Simulation summary

At the DFT (r2SCAN) level, In3BiS2SeTe3 (Imm2) (remark: doubtful: the cell and its end members may not have kept one structure) shows a formation energy referenced to the Imm2 phases of In4S2SeTe3 and Bi4S2SeTe3 of 2.818 meV per atom.